Computed values

- L10 PdFe (P4/mmm): GGA-PBEsol (remark: not the ground state) density ρ 10.26 g/cm3, ⟨d$_{NN}$⟩ 2.632 Å, lattice parameter a 2.680 Å, lattice parameter c 3.654 Å, average nearest-neighbor distance at the 12-coordinate Pd site 2.648 Å [expt.: a = 2.73, c = 3.73 Å (L1_0, small primitive tetragonal cell)]
- trigonal BiHBrI (P3m1): r2SCAN+D3(BJ) density ρ 6.688 g/cm3, ⟨d$_{NN}$⟩ 2.715 Å, lattice parameter a 3.994 Å, lattice parameter c 29.96 Å, average nearest-neighbor distance at the 3-coordinate Bi site 2.306 Å
- orthorhombic Ti$_5$Pt$_6$W (Cmmm): r²SCAN density ρ 14.47 g/cm3, ⟨d$_{NN}$⟩ 2.748 Å, lattice parameter a 3.942 Å, unit-cell parameter b 11.79 Å, lattice parameter c 7.866 Å, average nearest-neighbor distance at the 8-coordinate Pt site 2.774 Å
- orthorhombic ordered Hf$_{0.5}$Ti$_{0.5}$Tl$_2$Al$_3$ (Pmm2): r²SCAN density ρ 8.077 g/cm3, ⟨d$_{NN}$⟩ 2.768 Å
- orthorhombic Al$_2$MnGe (Cmcm), antiferromagnetic order between adjacent (100) planes: GGA-PBEsol density ρ 5.214 g/cm3, ⟨d$_{NN}$⟩ 2.482 Å
- rhombohedral Pd$_3$PtCo$_4$ (R3m): GGA-PBEsol density ρ 12.15 g/cm3, ⟨d$_{NN}$⟩ 2.507 Å, lattice parameter a 2.646 Å, lattice parameter c 50.72 Å, average nearest-neighbor distance at the 12-coordinate Pd site 2.676 Å
- hexagonal TaN (P6$_3$/mmc): r²SCAN density ρ 15.03 g/cm3, ⟨d$_{NN}$⟩ 2.219 Å, lattice parameter a 2.937 Å, lattice parameter c 11.53 Å, average nearest-neighbor distance at the 6-coordinate Ta site 2.226 Å [expt.: TaN (hexagonal, P-62m): density 14.1 g/cm³ (directly measured, not X-ray density)]
- orthorhombic MnGe$_4$Se$_5$ (Immm): r²SCAN density ρ 5.639 g/cm3, ⟨d$_{NN}$⟩ 2.761 Å, lattice parameter a 3.950 Å, unit-cell parameter b 5.591 Å, lattice parameter c 19.74 Å, average nearest-neighbor distance at the 6-coordinate Mn site 2.749 Å